With r²SCAN, we obtain for the Sn 3d level in monoclinic Cu₂HgSnSe₂S₂ (C2, no. 5) (reference: white tin, in space group 141) a core-level binding energy referenced to the Fermi level of 486.09 eV, a core-level binding energy shift of 1.19 eV, an initial-state contribution to the core-level shift of 0.80 eV and a core-level shift due to final-state effects of 0.39 eV. Calculations on tetragonal ordered AlAs₀.₅P₀.₅ (I4̄2d, no. 122) (for T = 300 K) with r²SCAN yield a κL,a of 46 W/mK, a LTC along the b-axis of 46 W/mK and a κL along c of 45 W/mK. With HSE06+SOC, we obtain for electrons in Ca2GaNbO6 (C2/m) a thermopower at 300 K for a doping level of 1e+18 cm⁻³ of -544 μV K⁻¹, a thermopower at 300 K for a doping level of 1e+19 cm⁻³ of -351 μV K⁻¹, a thermopower at 300 K for a doping level of 1e+20 cm⁻³ of -189 μV K⁻¹ and a thermopower at 300 K for a doping level of 1e+21 cm⁻³ of -83 μV K⁻¹. Calculations on monoclinic BaSrSiSe₄ (P2₁/m, no. 11) with r2SCAN+rVV10 yield a pressure shift rate of the highest-frequency vibrational mode of 4.0 cm-1/GPa, a Grüneisen parameter of the highest-frequency mode of 0.31, a minimum mode Grüneisen parameter for frequencies at or above 50 cm-1 of 0.2 and a K0 of 34 GPa. With r2SCAN+SOC, we obtain for holes in the valence band of rhombohedral Ba₄PdO₆ (R3̄c, no. 167) a thermopower at 900 K for a doping level of 1e+18 cm⁻³ of 714 μV K⁻¹, a thermopower at 900 K for a doping level of 1e+19 cm⁻³ of 516 μV K⁻¹, a thermopower at 900 K for a doping level of 1e+20 cm⁻³ of 322 μV K⁻¹ and a thermopower at 900 K for a doping level of 1e+21 cm⁻³ of 152 μV K⁻¹. Calculations on orthorhombic SrSi₆N₈ (Imm2, no. 44) with r²SCAN (remark: without LO-TO splitting) yield a highest Γ-point phonon frequency of 1118 1/cm. With HSE06+SOC, we obtain for electrons in Y2CH2 (P-3m1) a thermopower at 600 K for a doping level of 1e+18 cm⁻³ of -37 μV K⁻¹, a thermopower at 600 K for a doping level of 1e+19 cm⁻³ of -40 μV K⁻¹, a thermopower at 600 K for a doping level of 1e+20 cm⁻³ of -64 μV K⁻¹ and a thermopower at 600 K for a doping level of 1e+21 cm⁻³ of -74 μV K⁻¹. With HSE, we obtain for hexagonal SrP (P6̄2m, no. 189) an electronic contribution to the dielectric constant of 6.40, an optical index n of 2.53, a double refraction of 0.447, a sub-bandgap reflectance of 0.188 and an electronic polarisability of 8.63 Å³ per formula unit.